Simulation summary

When ErHfC4 in Pmmm is calculated with PET-OMat-S (machine-learned potential), the E_form is 0.3 eV per atom.